When one Ba atom dissolved in the fluorosilicate dielectric (SiOF) with 7% F (in charge state +2, mean value across supercells) is calculated with DFT-r2SCAN (remark: the glass is a bond-switching model), the Bader charge of Ba (at the start of migration) is 1.79 e, the net spin moment (at the start of migration) is 0 μB, the distance from Ba to its nearest atom (at the start of migration) is 2.71 Å and the strain energy of the glass (at the start of migration) is 0.96 eV.